Q: What does PBEsol with a finer k-mesh on r²SCAN+rVV10 geometries give for (001)-oriented m-HfO2 (P21/c) between two iridium (110) electrodes shorted to each other (8 cation planes, clamped to the polar-phase lattice, diad axis a along the polar phase's long axis, fcc iridium electrodes lattice-matched to the film, ideally abrupt, monodomain) (remark: not checked against measurements)?
A: The excess energy over the otherwise identical capacitor with a polar film is -45 meV per formula unit.